Computed values

| Compound | Method | Remark | ΔE_rxn (species adsorbed separately) [eV] |
|---|---|---|---|
| reaction Mo(CH2CHCH2)Cp(CO)2* + O* → Mo(CH2CHCH2)(CO)2* + cyclo[CH(O)CHCHCHCH]* on Mo(321) | optB88-vdW//rev-vdW-DF2 | this method puts whole depositions too far uphill | 0.36 |
| surface reaction Si(CH₃)(OC(CH₃)(CHC(CH₃)(O)))(ads) → SiOC(CH₃)(CHC(CH₃)(O))(ads) + CH₃(ads) on Ru(0001) | RPBE//rev-vdW-DF2 | not checked against measurements | 0.60 |